{"compound": "Cd3Zn3S4Se2", "space_group": "P-4m2", "system": "neutral Zn vacancy (next to 4 S), 24-atom cell", "method": "r²SCAN", "remark": "doubtful: the moment doesn't fit the electron count, so bands are partly filled on this k-mesh", "theoretical widest gap near the Fermi level [eV]": 1.560, "theoretical gap between filled and empty levels [eV]": 0.000}